## Br1 Ga1 Mn1 Se2 in P2/m
DFT (LDA) results
remark: not the ground state
density of electronic states g(E) within roughly 0.2 eV on either side of the Fermi level: 0.311 states/eV per atom
near-EF spin polarization: 17.57 %
maximum spin magnetic moment on a single atom: 4.199 Bohr magnetons

## Ru1 W3 in P2/m, [010]–[100] shear strain: +2.4%
DFT-r2SCAN results
density of electronic states g(E) within roughly 0.2 eV on either side of the Fermi level: 0.805 states/eV per atom
mean Fermi velocity ⟨vF⟩: 4.734 10⁵ m/s
energy relative to the unstrained structure: 3.397 meV atom⁻¹
shearing stress (τ): 2.967 GPa

## La1 P2 Ru2 in I4/mmm, +2.4% biaxial strain parallel to (110), zero out-of-plane strain
DFT-PBE results
density of electronic states g(E) within roughly 0.2 eV on either side of the Fermi level: 0.576 states/eV per atom
energy relative to the unstrained structure: 16.62 meV atom⁻¹
average of the two in-plane principal stresses (tension taken as positive): 6.128 GPa

## Pt2Pd2GeSi3 in Pm, at 15 GPa
optB88-vdW results
density of electronic states g(E) within roughly 0.2 eV on either side of the Fermi level: 0.235 states/eV per atom

## N1 V1 in P63/mmc, (0001) plane strained biaxially by -1%
DFT-r2SCAN results
density of electronic states g(E) within roughly 0.2 eV on either side of the Fermi level: 0.442 states/eV per atom
mean Fermi velocity ⟨vF⟩: 2.758 10⁵ m/s
energy relative to the unstrained structure: 3.568 meV atom⁻¹
average of the two in-plane principal stresses (tension taken as positive): -6.872 GPa

## ScPb2PS6 in Fm-3m, at 2 GPa
vdW-DF2 results
density of electronic states g(E) within roughly 0.2 eV on either side of the Fermi level: 0.656 states/eV per atom

## C1 N1 Nb1 Ta1 in Pmm2, uniaxially strained by -2% along [010]
DFT-PBEsol results
density of electronic states g(E) within roughly 0.2 eV on either side of the Fermi level: 0.511 states/eV per atom

## C1 N2 Nb1 W2 in P-6m2, -2.4% biaxial strain parallel to (0001), zero out-of-plane strain
SCAN results
density of electronic states g(E) within roughly 0.2 eV on either side of the Fermi level: 0.264 states/eV per atom

## Ag1 Mg1 in R-3m
DFT (LDA) results
density of electronic states g(E) within roughly 0.2 eV on either side of the Fermi level: 0.303 states/eV per atom
mean Fermi velocity ⟨vF⟩: 11.64 10⁵ m/s

## Hf1 S2 Se2 Ta1 in Pm, (100) plane strained biaxially by +3%
DFT (LDA) results
density of electronic states g(E) within roughly 0.2 eV on either side of the Fermi level: 0.413 states/eV per atom

## Mo1 Ni1 P2 in P-3m1, (0001) plane strained biaxially by -0.8%
DFT-PBEsol results
density of electronic states g(E) within roughly 0.2 eV on either side of the Fermi level: 0.259 states/eV per atom
energy relative to the unstrained structure: 1.813 meV atom⁻¹
average of the two in-plane principal stresses (tension taken as positive): -2.749 GPa

## In5 Ir1 La1 in P4/mmm, (001) plane strained biaxially by +0.8%
DFT-PBE results
density of electronic states g(E) within roughly 0.2 eV on either side of the Fermi level: 0.331 states/eV per atom
energy relative to the unstrained structure: 1.228 meV atom⁻¹
average of the two in-plane principal stresses (tension taken as positive): 0.982 GPa